Calculated properties

Task: estimate the DFT (r2SCAN) result for a neutral C interstitial in ScMnGe (P31m) (27-atom cell).
Answer: maximum atomic displacement in the host lattice 0.203 Å

Task: estimate the DFT (PBEsol) result for Ga substituting for Co in Mn2CoGe (F-43m) (1 in 8) (remark: doubtful).
Answer: substitution energy E_sub 1.76 eV

Task: estimate the optPBE-vdW result for a Pd-on-Co substitution (PdCo) (site 3 of 3) in TaCo3 (No. 139) (1 out of 24) (remark: doubtful: the cells may be in different spin or electronic states, so their differences needn't come from the stated change).
Answer: density of states within about 0.4 eV of the Fermi energy 1.177 states/eV per atom and net spin magnetisation per cell 11.4 μB

Task: estimate the hybrid DFT (HSE06) result for a neutral H interstitial in Ir2Rh9Pt (P4/mmm) (48-atom cell) (remark: doubtful: the result may have an error that comes from the set-up or the analysis).
Answer: density of states within about 0.4 eV of the Fermi energy 0.912 states/eV per atom

Q: What does hybrid DFT (HSE06) give for a neutral Li interstitial (Li_{i}) in BeB2C2 (No. 59) (vs. pure elements, 40 atoms/cell) (remark: doubtful: it includes the strain energy of another functional's geometry)?
A: The ΔEf is 0.28 eV.

Q: What does rVV10 give for a sheet of orthorhombic SiP2 (Pnma) (2 layers)?
A: The cleaving energy is 0.41 J/m².

Task: estimate the SevenNet-l3i5 (machine-learned potential) result for Pb substituting for In (site 4 of 4) in In4AlAsSb4 (P1) (1 in 12).
Answer: substitution energy E_sub 0.45 eV

Task: estimate the TASK result for a (001)-oriented slab of Au2Cu3Al2 (around 13 Å in thickness, indices relative to the ordered structure's axes).
Answer: density of states within about 0.2 eV of the Fermi energy 0.328 states/eV per atom

Task: estimate the SG4 result for neutral Sc on the Zn site (ScZn) in Sc4Pd2NiZn (No. 166) (32 atoms per supercell).
Answer: density of states within about 0.4 eV of the Fermi energy 0.869 states/eV per atom

Q: What does optB88-vdW give for CuHfP2(101) surface (No. 129) (9.9 Å thick film) (remark: doubtful: it includes the strain energy of another functional's geometry)?
A: The E_surf is 1.41 J/m².

Q: What does DFT (r2SCAN) give for a N-on-O substitution (N_{O}) (next to 1 Hf and 2 Nb) in HfNb2VO8 (No. 65) (1 out of 16)?
A: The lattice parameter along the a axis is 6.660 Å, the unit-cell edge length b is 6.786 Å, the lattice constant c is 6.212 Å, the mean dopant–neighbour distance over the 3 closest atoms is 1.999 Å and the relative change in volume per atom is 0.757 %.

Task: estimate the DFT (PBEsol) result for YAu3 (No. 59).
Answer: density of states within about 0.4 eV of the Fermi energy 0.354 states/eV per atom

Q: What does DFT (r2SCAN) give for a S-on-P substitution (SP) (site 5 of 5) in Ga5Al3P5As3 (No. 6) (1 out of 10)?
A: The lattice parameter along the a axis is 7.984 Å, the unit-cell edge length b is 3.908 Å, the lattice constant c is 11.12 Å, the mean dopant–neighbour distance over the 4 closest atoms is 2.454 Å and the relative change in volume per atom is 0.358 %.

Q: What does hybrid DFT (HSE06) give for La2CoNiO6(11-20) surface (No. 148) (5.4 Å thick film)?
A: The magnetization M is 0.30 Bohr magnetons per atom.

Q: What does r2SCAN+D3(BJ)+SOC give for a Pt-on-Ta substitution (PtTa) in Ta2Si (No. 140) (1 out of 16)?
A: The density of states within about 0.4 eV of the Fermi energy is 0.494 states/eV per atom.

Task: estimate the r2SCAN+rVV10 result for SrZnOTe(100) surface (No. 36) (4.2 Å thick film) (remark: doubtful: it includes the strain energy of another functional's geometry).
Answer: E_surf 0.63 J/m²

Q: What does DFT (r2SCAN) give for a Cu-on-Ag substitution (CuAg) in La5Ag (No. 123) (1 out of 4)?
A: The density of states within about 0.4 eV of the Fermi energy is 1.373 states/eV per atom.

Task: estimate the hybrid DFT (HSE06) result for HfVGa(100) surface (No. 129) (5.5 Å thick film).
Answer: work function φ 3.92 eV

Task: estimate the hybrid DFT (HSE06) result for KScSe2(11-20) surface (No. 160) (13.8 Å thick film).
Answer: mean nearest-neighbour distance 2.782 Å, slab thickness between the outermost nuclei 13.01 Å and shortest interatomic distance 2.543 Å

Task: estimate the DFT (LDA) result for Mg2Cr3GaS8 (No. 166) (remark: not the ground state).
Answer: maximum local spin moment 2.857 μB

Task: estimate the DFT (PBEsol) result for a Cl-on-S substitution (Cl_{S}) in Na3VO3S (No. 161) (1 out of 4).
Answer: calculated max. energy gap near EF 3.011 eV and calculated electronic gap between occupied and empty levels 0.000 eV

Task: estimate the DFT (PBEsol) result for YLu2Sc3Pd6 (No. 71).
Answer: ΔEf -0.88 eV atom⁻¹

Q: What does HISS give for ferropseudobrookite (FeTi2O5)?
A: The magnetization M is 0.50 Bohr magnetons per atom.

Q: What does DFT (PBEsol) give for a neutral Ba vacancy defect (VBa) in BaCu2P2 (No. 129) (30 atoms per supercell)?
A: The density of states within about 0.4 eV of the Fermi energy is 0.404 states/eV per atom.

Task: estimate the hybrid DFT (HSE06) result for MgTiCuIn(110) surface (No. 99) (8.5 Å thick film).
Answer: calculated band gap Eg 0.00 eV

Q: What does DFT (PBEsol) give for an Au-on-Cu substitution (AuCu) in CaY2Cu (No. 123) (1 out of 8)?
A: The substitution energy E_sub is -1.29 eV.

Q: What does hybrid DFT (HSE06) give for a (101)-oriented slab of SrNi2Ga2 (ca. 12 Å thick, in the ordered crystal's own setting, outermost Ga sites occupied by Si)?
A: The density of states within about 0.2 eV of the Fermi energy is 0.302 states/eV per atom.

Task: estimate the rMS-RPBEl result for neutral Te on the Pd site (TePd) (site 3 of 5) in CrPd14Te (No. 123) (32 atoms per supercell) (remark: doubtful).
Answer: net spin magnetisation per cell 6.246 μB

Q: What does GW (G₀W₀@r2SCAN) give for a neutral O interstitial (O_{i}) in Y6RuI10 (No. 2) (34 atoms per supercell) (remark: doubtful)?
A: The calculated max. energy gap near EF is 1.001 eV.

Task: estimate the DFT (PBEsol) result for In3GaO6 (No. 148).
Answer: lattice parameter along the a axis 8.941 Å and lattice constant c 10.61 Å

Task: estimate the DFT (PBEsol) result for a neutral Ag-on-Zn antisite (site 1 of 2) in Ag12Zn3Ga (P4/mmm) (32-atom cell).
Answer: density of states within about 0.4 eV of the Fermi energy 0.267 states/eV per atom

Task: estimate the hybrid DFT (HSE06) result for Ra2ZrO4(001) surface (No. 139) (13.8 Å thick film).
Answer: calculated lowest direct band-gap energy E_dir 3.712 eV